Calculated properties

compound	space group	system	functional	remark	result
reaction CNH* → NH* + C* on N-terminated ε-TaN(10-11)	-	-	RPBE//rev-vdW-DF2	-	activation barrier from the adsorbed reactant 1.42 eV
gas-phase dissociation CaMe → Ca + CH3	-	-	r2SCAN-D4//ωB97X-D3(BJ)	not checked against measurements	bond dissociation energy at 0 K 1.69 eV
amorphous In-Ga-Zn oxide (In:Ga:Zn = 10:1:1)	-	In atom (neighbours O at 2.07, 2.22, 2.26, 2.29 and 2.30 Å; H at 1.81 Å; nearest metal In at 3.14 Å; 1.81 Å from the defect) at an O vacancy holding two H (charge 0; as two H on metals; the missing O was bonded to 4 In; nearest metals In at 2.1 Å, In at 2.2 Å, In at 2.3 Å, In at 2.3 Å and In at 3.4 Å)	r2SCAN meta-GGA	such values missed their lab check, which had only other elements; a learned potential made the glass	quadrupole coupling C_Q of ¹¹⁵In -311 MHz; field-gradient asymmetry η 0.59
the reaction MoO(OH)Cl2* → MoOCl2* + OH* on Si-terminated Mo5Si3(110)	-	-	harmonic transition-state theory on optB88-vdW//rev-vdW-DF2	the same calculation in rev-vdW-DF2 missed its lab check on barriers; the barrier may be far too high, as the path may not begin at the reactant's lowest pose; no saddle, as the path falls straight to the products	log10 of the backward rate constant in s⁻¹ (300 °C, per site at unit coverages) 7.4
reaction Sc(CH3C(O)CHC(CH2)O)(acac)* → Sc(acac)* + CH3C(O)CHC(CH2)O* on Al/Sc-terminated Al3Sc(111)	-	acac: acetylacetonate	harmonic transition-state theory on rev-vdW-DF2	this method missed its lab check on barriers	log10 of the forward rate constant in s⁻¹ (200 °C) -8.8; log10 of the forward rate constant in s⁻¹ (300 °C) -5.0; log10 of the forward rate constant in s⁻¹ (400 °C) -2.3; log10 of the backward rate constant in s⁻¹ (300 °C, per site at unit coverages) 0.9
initially clean TiN(100) after adsorption of 5.6 H atoms per nm²	-	reaction 1/2 H2(g) → H(surface), surface area of 0.71 nm² per cell	r2SCAN+rVV10	not checked against measurements; a rebuilt layer, which a real surface needn't reach	mean reaction energy (from zero up to this coverage) 0.12 eV; mean reaction energy (from 2.8 per nm² up to this coverage) 0.08 eV
bulk NiCl2 crystal	R-3m	etch reaction NiCl2(s) + 2 CNCH3(g) → NiCl2(CNCH3)2(g)	r2SCAN+rVV10	another spin state is close in energy	overall reaction energy per atom removed -0.22 eV
the aqueous conversion of [La(NO3)(H2O)7]²⁺ (dodecahedral, singlet, ligand bound by 1 O) to [La(NO3)(H2O)7]²⁺ (capped square antiprismatic, singlet, ligand bound by 2 O)	-	ligand, in any protonation state: nitrate	ωB97M-V/SMD//B3LYP-D4 with 12 explicit outer waters and a learned potential's vibrations	not checked against measurements; unsure by about 10 kJ/mol	standard Gibbs energy change at 25 °C 18.0 kJ/mol
F_O in a stack of (010)-oriented m-ZrO2 between (001)-oriented TiN electrodes	-	in monoclinic ZrO2, 9.8 Å from the outermost electrode layer at interface 1, site with 3 Zr nearest neighbours, areal density 9.2×10¹³ cm⁻²	HSE06 hybrid DFT	one site in one model	charge state at the electrode's Fermi level 1 e; number of Bader electrons that the electrode gains from the defect 0.38; length of the F atom's shortest bond, to Zr 2.18 Å; Bader charge of the F atom -0.82 e
c-Si	-	substitutional C next to a Si vacancy (C_Si–V_Si), μ_tot(q = 0) = 0 μB, μ_tot(q = -1) = 1 μB	DD-r2SCAN + one-dimensional multiphonon theory with HSE06 coupling	the spin is unsure; may be a broken-symmetry spin state; from an extrapolated curve; other routes probably dominate; such values missed their lab check badly, and real capture can be far faster	direct multiphonon capture cross-section at 300 K (hole capture at charge -1) 1.7e-18 cm²
bare copper(111)	-	reaction [C6H6N]* + HfCp(NMe2)3 → NMe2* + [C6H6N]Hf(C5H5)(NMe2)2 (HfCp(NMe2)3 = (cyclopentadienyl)tris(dimethylamido)hafnium) at a full inhibitor layer of aniline (bound by aniline → C6H6N* + ½ H2; 5.4 per nm²), less one molecule per cell,, 1.48 nm² supercell, gas pressure 10 Pa	transition-state theory on r2SCAN+rVV10	not checked against measurements; a higher saddle may lie on the way; a surface atom is drawn up, over an unknown barrier; an inhibitor lifts off the surface, over an unknown barrier; from a constrained structure, not a true saddle; the true top may be higher; with estimated vibrations	log10 of the prefactor of the reaction from the adsorbed state in s⁻¹ (250 °C) 12.7; log10 of the rate constant of the reaction from the adsorbed state in s⁻¹ (250 °C) -14.0
NH2(ads) → NH(ads) + H(ads) on Si-terminated Mo3Si(110)	-	-	rev-vdW-DF2	this method missed its lab check	activation barrier from the adsorbed reactant 1.43 eV
gaseous P(SiH3)2	-	name: bis(silyl)phosphorus	binary-encounter-Bethe (BEB) theory on Hartree-Fock orbitals with an ωB97M-V threshold	not checked against measurements	peak total electron-impact ionization cross section 12.7 Å²; electron energy at the peak of the ionization cross section 58 eV
aqueous cleavage of the Si-N bond of Si(NH2)2-NH in the ring Si(NH2)2NH(SiH2NH) (a cluster model of silicon nitride) by HF with H3O⁺	-	associative route in 1 M pre-associated etchant with 3 extra explicit solvent waters, an alternative to the lowest-lying route located	ωB97M-V/SMD//B3LYP-D4	this method missed its lab check; ωB97M-V's Si-N barriers are far below those from measured etch rates	Gibbs energy barrier at 25 °C (largest rise from the reactants or any minimum reached first) 18.5 kJ/mol
SiO2/GaN (polar faces)	-	N atom (bonded to 4 Ga at 1.90 to 2.05 Å; 5.2 Å from the defect's centre; 0.8 Å into the GaN from the interface at the N face (000-1) of GaN) at an N vacancy (charge +1; 5.9 Å into the GaN from the interface at the N face (000-1) of GaN) in a stack	PBEsol ΔSCF on HSE06 geometries	atoms' shifts narrowly missed their lab check; one small model of the interface	core-level N 1s binding-energy shift (relative to the mean line inside the GaN without the defect) 0.21 eV; initial-state part of the N 1s shift (relative to the mean line inside the GaN without the defect) 0.06 eV; final-state (screening) part of the N 1s shift (relative to the mean line inside the GaN without the defect) 0.15 eV
aqueous cleavage of the Si-H bond of Si(SiH3)3-H (a cluster model of silicon) by water (helped by F⁻)	-	plus 3 explicit H2O, etchant conc. 1 M, proceeding associatively	ωB97M-V/SMD//B3LYP-D4	this method missed its lab check	electronic energy of the reactant complex relative to the separated reactants -34.8 kJ/mol; electronic energy of the first transition state relative to the separated reactants (Si-O forms and 2 H transfers) 74.3 kJ/mol; electronic energy of the intermediate relative to the separated reactants (adduct) 56.0 kJ/mol; electronic energy of the second transition state relative to the separated reactants (Si-H breaks and H transfer) 79.3 kJ/mol; electronic energy of the product complex relative to the separated reactants -47.9 kJ/mol